First-principles data

With HSE06 on r²SCAN+rVV10 geometries, we obtain for layered hexagonal (held flat) GaN with In on 16.7% of the cation sites (clamped to the wurtzite phase's (0001) plane at -3% biaxial strain, one quasi-random Ga40In8N48 cell) (remark: not checked against measurements) a highest occupied eigenvalue with the wurtzite film's set to zero (anion alignment) of -0.21 eV and a conduction band offset (this phase's CBM minus the wurtzite film's, aligned on the anions) of -0.61 eV.